Computed values

Compound & Symmetry & System & Method & Remark & Result \\
\hline
amorphous HfO$_2$ with 6.7 OH/nm² & - & reaction O-H* + MoOF4 → O-MoOF3* + HF, 1.19 nm² cell, gas at 10 Pa & transition-state theory on ωB97M-V//r²SCAN+rVV10 & r2SCAN+rVV10 missed its lab check on sticking probabilities; includes a rearrangement of the surface; one patch of a glass that a learned potential made; the adsorbed molecule has a nearly broken bond; the products lie above the transition state; the saddle covers only part of the step & log10 of net reaction events per site per second at 150 °C, disregarding competing reactions -0.8; log10 of net reaction events per site per second at 250 °C, disregarding competing reactions 2.6; log10 of net reaction events per site per second at 350 °C, disregarding competing reactions 4.1; log10 of net reaction events per site per second at 450 °C, disregarding competing reactions 4.2 \\
Rh & Fm-3m & Ru on Rh's site & PBEsol & this method missed its lab check & hydrostatic strain-induced shift in formation energy at ΔV/V = -1.5% -5 meV; hydrostatic strain-induced shift in formation energy at ΔV/V = +1.5% 6 meV; formation energy relative to the unstrained crystal at -2% biaxial strain in the (111) plane -6 meV; formation energy relative to the unstrained crystal at +2% biaxial strain in the (111) plane 14 meV; change in defect formation energy at -1% strain under uniaxial stress along [100] -1 meV; change in defect formation energy at +1% strain under uniaxial stress along [100] 2 meV \\
alpha-Al2O3 & R-3c & N on O's site next to a vacancy of Al, charge -1, spin 1/2, about C1 symmetry & HSE06 & - & total aluminum spin population 0.01 electrons; total nitrogen spin population 0.84 electrons; total oxygen spin population 0.15 electrons \\
beta-carborundum & - & substitutional aluminum on the carbon site (AlC), charge +1, 2 unpaired electrons, no free-carrier scattering & r²SCAN + T-matrix and Boltzmann transport & this method missed its lab check on dopants that give free carriers; the defect's scattering is probably a little low; leaves out scattering by the defect's spin or reorientation; may not be converged in the phonon mesh; rough, as its electronic state depends on the k-points & phonon thermal conductivity at room temperature and a defect density of 1 × 10¹⁷ cm⁻³ 501 W/(m·K); κ$_L$ at room temperature with 1 × 10¹⁸ defects/cm³ 470 W/(m·K); κ$_L$ at room temperature with 1 × 10¹⁹ defects/cm³ 357 W/(m·K); κ$_L$ at room temperature with 1 × 10²⁰ defects/cm³ 187 W/(m·K) \\